First-principles data

compound, symmetry, case, method, remark, CQ(⁶⁹Ga) [MHz], Voronoi spin population of the atom [electrons]
β-gallia, #12, "substitutional Mo impurity at the Ga site, charge 0, spin 3/2, on the Ga site with 6 O at a mean 2.00 Å, about Cs symmetry, nucleus: Ga with 4 O at 1.82 to 1.86 Å, 3.37 Å from the atom with the most spin, mean of 2 alike", PBEsol on HSE06 geometries, -, 14.2, 0.008
gallium mononitride (GaN), -, "missing Ga atom paired with a substitutional Mn impurity at the Ga site, charge -2, spin 3/2, about Cs symmetry, nucleus: Ga with 4 N at 1.94 to 1.96 Å, 3.18 Å from the atom with the most spin", DD-PBE0 on HSE06 geometries, may be spin-contaminated, 4.99, 0.004